{"compound": "bare Co(0001)", "system": "ordered monolayer of the alkyne C10H18 (R-C≡CH → RCC* + ½ H2, R = octyl), 5.44 molecules per nm², 2 per cell", "method": "optB88-vdW on rev-vdW-DF2 geometries", "remark": "not checked against measurements; uncertain by about 0.2 μB", "change in spin moment of the ferromagnetic slab upon adsorption [μB per molecule]": -1.7}